Calculated properties

According to r²SCAN, LaN2Zr (space group No. 166) has a net magnetization of 0.00 Bohr magnetons per atom.
According to r²SCAN, Ni8Pt (space group No. 139) has a net magnetization of 0.73 Bohr magnetons per atom.
According to r²SCAN, Ce2GaPt6 (space group No. 12) (remark: the magnetic order is undecided) has a net magnetization of 0.00 Bohr magnetons per atom.
At the r²SCAN level, Cs7Pd12S16 (space group No. 25) (remark: the magnetic order is undecided) shows a net magnetization of 0.03 Bohr magnetons per atom.
According to r²SCAN, Ge15SbTa48 (space group No. 1) has a net magnetization of 0.00 Bohr magnetons per atom.
According to r²SCAN+rVV10, Ge3S4Tl2 (space group No. 164) has a net magnetization of 0.00 Bohr magnetons per atom.
According to r²SCAN+D4, AuBi2Pt2Te4 (space group No. 61) has a net magnetization of 0.00 Bohr magnetons per atom.
According to HSE, Al2MgO4 (space group No. 35) has a net magnetization of 0.00 Bohr magnetons per atom.
According to r²SCAN, AsBMo (space group No. 65) has a net magnetization of 0.00 Bohr magnetons per atom.
At the r²SCAN+U level, Ba8Co5Ge7O28 (space group No. 1) (remark: the magnetic order is undecided) shows a net magnetization of 0.06 Bohr magnetons per atom.
According to r²SCAN, YCuSb (space group R3m) has a net magnetization of 0.00 Bohr magnetons per atom.
At the r²SCAN+U level, CuMn2O4 (space group P4122) shows a net magnetization of 1.00 Bohr magnetons per atom.